transition-state theory on optB88-vdW//r²SCAN+rVV10 gives MoCl5 adsorbed on a full inhibitor layer of butanethiol (bound by BuSH → C4H9S* + H*; 0.8 per nm²) on bare a-HfO2 (1.19 nm² surface unit cell, gas-phase pressure of 10 Pa) (remark: not checked against measurements; one patch of a glass that a learned potential made; with estimated vibrations) a log10 of the fractional coverage of physisorbed or chemisorbed intact molecules in equilibrium with the gas at 400 °C, not counting reactions of 0.0.
transition-state theory on optB88-vdW//r²SCAN+rVV10 gives H2O adsorbed on a full inhibitor layer of pyridine (bound by pyridine → C5H4N* + ½ H2; 4.7 per nm²) on clean copper (111) surface (1.48 nm² surface unit cell, gas-phase pressure of 10 Pa) (remark: r2SCAN+rVV10 missed its lab check on layers' densities and losses) a log10 of the fractional coverage of physisorbed or chemisorbed intact molecules in equilibrium with the gas at 250 °C, not counting reactions of -8.1.
transition-state theory on HSE06-D3(BJ)//r²SCAN+rVV10 gives tricarbonyl(trimethylenemethane)ruthenium adsorbed on a full inhibitor layer of butanethiol (bound by BuSH + OH* → C4H9S* + H2O; 5.6 per nm²), less one molecule per cell, on Cu2O(100) with 5.6 bridging OH/nm² (model of native copper oxide) (1.43 nm² surface unit cell, gas-phase pressure of 10 Pa) (remark: not checked against measurements; with estimated vibrations) a log10 of the fractional coverage of physisorbed or chemisorbed intact molecules in equilibrium with the gas at 250 °C, not counting reactions of -9.3.
transition-state theory on r²SCAN+rVV10 predicts that MoCl5 adsorbed on bare W(110) (1.13 nm² cell, gas at 10 Pa) (remark: a lower, reacted state exists) has a log10 of the fractional coverage of physisorbed or chemisorbed intact molecules in equilibrium with the gas at 250 °C, not counting reactions of 0.0.
transition-state theory on r²SCAN+rVV10 predicts that 3-hexyne adsorbed on amorphous MoO3 with 4.1 OH/nm² (model of the native oxide on Mo) (1.46 nm² surface unit cell, gas-phase pressure of 10 Pa) (remark: not checked against measurements; one patch of a glass that a learned potential made) has a log10 of the fractional coverage of physisorbed or chemisorbed intact molecules in equilibrium with the gas at 250 °C, not counting reactions of -7.8.
transition-state theory on optB88-vdW//r²SCAN+rVV10 predicts that bis(ethylcyclopentadienyl)ruthenium adsorbed on a full inhibitor layer of trichloro(propyl)silane (bound by Si(nPr)Cl3 → SiC3H7Cl* + 2 Cl*; 1.3 per nm²), less one molecule per cell, on bare Ru(0001) (1.57 nm² cell, gas at 10 Pa) (remark: not checked against measurements; with estimated vibrations) has a log10 of the fractional coverage of physisorbed or chemisorbed intact molecules in equilibrium with the gas at 250 °C, not counting reactions of 0.0.
transition-state theory on optB88-vdW//r²SCAN+rVV10 predicts that Mo(CO)6 adsorbed on a full inhibitor layer of bis(dimethylamino)dimethylsilane (bound by SiMe2(NMe2)2 + H* → SiC4H12N* + C2H7N; 1.8 per nm²), less one molecule per cell, on amorphous Al2O3 with 7.2 OH per nm² (1.11 nm² cell, gas at 10 Pa) (remark: not checked against measurements; one patch of a glass that a learned potential made; the slab has a lower form; with estimated vibrations) has a log10 of the fractional coverage of physisorbed or chemisorbed intact molecules in equilibrium with the gas at 250 °C, not counting reactions of -4.4.
transition-state theory on ωB97M-V//r²SCAN+rVV10 predicts that bis(cyclopentadienyl)dimethylhafnium adsorbed on a full inhibitor layer of butanal (bound by butanal → C4H8O*; 0.9 per nm²) on amorphous Si3N4 surface with 4.3 NH2 nm⁻² and 4.3 NH nm⁻² (1.16 nm² surface unit cell, gas-phase pressure of 10 Pa) (remark: not checked against measurements; one patch of a glass that a learned potential made; the slab has a lower form; with estimated vibrations) has a log10 of the fractional coverage of physisorbed or chemisorbed intact molecules in equilibrium with the gas at 250 °C, not counting reactions of -5.1.